Computed values

According to DFT (LDA), PbFe₂Sr₃O₉ [P3̄m1] has a magnetization M of 0.43 Bohr magnetons per atom. According to HSE12s, Co₅Nb [Cmmm] (on the lattice of NbIr5) has a magnetization M of 1.80 Bohr magnetons per atom. At the DFT-r2SCAN level, GaCo₃ [Fm3̄m] (remark: doubtful) shows a magnetization M of 1.25 Bohr magnetons per atom. According to MS1, BaIrPdO6 [P312] (-0.8% biaxial strain in the (0001) plane) has a magnetization M of 0.33 Bohr magnetons per atom. According to DFT-PBEsol, VAu [P4/nmm] (on the lattice of TiAu) has a magnetization M of 0.32 Bohr magnetons per atom. According to DFT-HSE06, Ba2V3O9 [P21] (+2.25% uniaxial strain along [001]) has a magnetization M of 0.07 Bohr magnetons per atom. According to HSE03, Pt₈Co [I4/mmm] (+1.5% biaxial strain in the (001) plane, other dimensions held) has a magnetization M of 0.56 Bohr magnetons per atom. At the DFT-PBEsol level, SmKSe₂ [R3̄m] shows a magnetization M of 1.25 Bohr magnetons per atom. According to DFT-r2SCAN, CoPt4Cd [P4/mmm] has a magnetization M of 0.48 Bohr magnetons per atom. At the rVV10 level, ReCaBr₅Cl [P1] (on the lattice of CaMnBr5Cl) shows a magnetization M of 0.38 Bohr magnetons per atom. According to PBE0, NiNa₂Br₅ [I4mm] has a magnetization M of 0.12 Bohr magnetons per atom. At the PBEsol+SOC level, PtVS₃Te [P3m1] shows a magnetization M of 0.19 Bohr magnetons per atom.